reaction Rh(acac)(CO)2* + H* → Rh(CO)2* + Hacac* on Al/Rh-terminated RhAl(110), Hacac: acetylacetone (enol), acac: acetylacetonate by r2SCAN+rVV10//rev-vdW-DF2 (remark: this method puts whole depositions too far uphill) → reaction energy (each species adsorbed separately) 0.03 eV
CH<sub>3</sub>CH + O → CH<sub>2</sub>CH + OH reaction with all species adsorbed on Ru(0001) by rev-vdW-DF2 (remark: not checked against measurements) → reaction energy (each species adsorbed separately) 0.42 eV
the reaction CH2NH2* → CH2* + NH2* on Al/Sc-terminated Al3Sc(111) by RPBE//rev-vdW-DF2 (remark: not checked against measurements) → reaction energy (each species adsorbed separately) -0.93 eV
amorphous SiO2 with 4.1 OH per nm², reaction O-[C4H12NSi]* + Ru(dmpd)2 → O-Ru(dmpd)* + [C4H12NSi]dmpd (Ru(dmpd)2 = bis(2,4-dimethylpentadienyl)ruthenium) at a full inhibitor layer of bis(dimethylamino)dimethylsilane (bound by SiMe2(NMe2)2 + H* → SiC4H12N* + C2H7N; 2.1 per nm²), 1.45 nm² cell by HSE06-D3(BJ)//r2SCAN+rVV10 (remark: not checked against measurements; one patch of a glass that a learned potential made; the slab has a lower form) → reaction energy (from the separated reactants to the adsorbed products) 2.10 eV, reaction energy (from the separated reactants to the separated products) 2.49 eV
loss of one H atom from adsorbed CH<sub>2</sub>CH to the surface, forming CH<sub>2</sub>C* and H*, on Si-terminated CoSi<sub>2</sub>(111) by r2SCAN+rVV10//rev-vdW-DF2 (remark: not checked against measurements) → reaction energy (each species adsorbed separately) 0.79 eV
bare TiN(100), reaction Mo(NtBu)2(NMe2)2 → Mo(NtBu)2(NMe2)* + NMe2* (Mo(NtBu)2(NMe2)2 = bis(tert-butylimido)bis(dimethylamido)molybdenum) at a full inhibitor layer of trimethoxy(propyl)silane (bound by Si(nPr)(OMe)3 → SiC5H13O2* + CH3O*; 1.7 per nm²), 1.78 nm² cell by rev-vdW-DF2//r2SCAN+rVV10 (remark: not checked against measurements; a product has no bond to the surface, and might desorb) → reaction energy (from the separated reactants to the adsorbed products) 0.51 eV
hydrogen-passivated Si<sub>0.5</sub>Ge<sub>0.5</sub>(100)-(2×1) surface with a single H on every dimer atom, reaction Ge-H* + PCl3 → Ge-Cl* + PHCl2, slab cell with a surface area of 1.22 nm² by rev-vdW-DF2//r2SCAN+rVV10 (remark: not checked against measurements; one random arrangement of the alloy) → reaction energy (from the separated reactants to the adsorbed products) -0.67 eV, reaction energy (from the separated reactants to the separated products) -0.39 eV, desorption energy of the gaseous product 0.28 eV
splitting of surface-bound SiF into adsorbed fluorine and silicon atoms on Ir(111) by RPBE//rev-vdW-DF2 (remark: not checked against measurements) → reaction energy (each species adsorbed separately) 2.07 eV